Calculated properties

[r²SCAN] Hf2TiCo2Pd2As4 [Pm, monoclinic]: magnetization = 0.091 T, spin polarisation P(E_F) = -65 %
[r²SCAN] K3EuV2O8 [P21/m]: magnetization = 0.32 T
[r²SCAN] Ba3LaMg4 [P4/mmm, tetragonal]: magnetization = 0.010 T, spin polarisation P(E_F) = -7 %
[r²SCAN+rVV10] K3Ac3PaS8 [R-3m, rhombohedral]: magnetization = 0.024 T
[r²SCAN] CuMnTe3 [P-1]: magnetization = 0.28 T, spin polarisation P(E_F) = -1 %
[r²SCAN] Ce3AlS6 [Cmc2_1, orthorhombic]: magnetization = 0.14 T
[r²SCAN] ZrTi2PtN [P4/mmm, tetragonal]: magnetization = 0.025 T, spin polarisation P(E_F) = 14 %
[r²SCAN+U+rVV10] Tl2CrUCl8 [P-1, triclinic]: magnetization = 0.20 T
[r²SCAN] VMnFeCo [F-43m, cubic]: magnetization = 1.17 T, spin polarisation P(E_F) = 77 %
[r²SCAN+U+rVV10] Li4MnI6F [F-43m, cubic]: magnetization = 0.12 T, spin polarisation P(E_F) = 98 %
[r²SCAN+U] AgNiPuO6 [P-31c, trigonal]: magnetization = 0.11 T, spin polarisation P(E_F) = -16 %
[r²SCAN] NbFeRh6 [P4/mmm, tetragonal]: magnetization = 0.42 T, spin polarisation P(E_F) = 3 %
[r²SCAN+U] Cs2AgPuCl6 [Fm-3m, cubic]: magnetization = 0.18 T
[r²SCAN] CrMnNiGa [F-43m, cubic]: magnetization = 0.35 T, spin polarisation P(E_F) = -29 %
[r²SCAN] FePd6 [C2/m]: magnetization = 0.62 T, spin polarisation P(E_F) = -61 %
[r²SCAN] Ni15IrGe4 [P4/mmm, tetragonal]: magnetization = 0.25 T, spin polarisation P(E_F) = -51 %
[r²SCAN] CrMnAs2 [Pmma, orthorhombic]: magnetization = 1.15 T, spin polarisation P(E_F) = 40 %
[r²SCAN] CuMnTiS4 [Imma, orthorhombic]: magnetization = 0.37 T, spin polarisation P(E_F) = 94 %
[r²SCAN] MgV4S8 [F-43m, cubic]: magnetization = 0.29 T
[r²SCAN] TiMoFe4 [F-43m, cubic]: magnetization = 1.40 T, spin polarisation P(E_F) = 44 %
[r²SCAN] TaFe4Ir [F-43m, cubic]: magnetization = 1.49 T, spin polarisation P(E_F) = -53 %
[r²SCAN] Sc6Ga2O [Fm-3m]: magnetization = 0.26 T, spin polarisation P(E_F) = 71 %
[r²SCAN] Sc6Ni7Al16 [Fm-3m, cubic]: magnetization = 0.054 T, spin polarisation P(E_F) = 7 %
[r²SCAN] CsRb2CdF6 [P-1]: magnetization = 0.054 T, spin polarisation P(E_F) = -100 %